First-principles data

With r2SCAN+rVV10 on rescaled rev-vdW-DF2 geometries, we obtain for Hf at one Si site 2.7 Å deep in the Si-terminated hexagonal MoSi₂(10-11) slab (remark: the same calculation in rev-vdW-DF2 missed its lab check on pure metals) a Hf-for-Si substitution energy vs. solid hafnium and silicon of 0.96 eV and a segregation energy E_seg with respect to the same type of site at a depth of 4.5 Å (negative if this site is favoured) of -0.46 eV. With RPBE on r2SCAN geometries, we obtain for substitutional lithium on an nickel site in a-Ni₅₀Ta₅₀ (averaged over the different sites) (remark: not checked against measurements; a learned potential made the glass; only 2 sites gave a value) an E_sub (vs. bulk Li and bulk Ni) of 1.26 eV.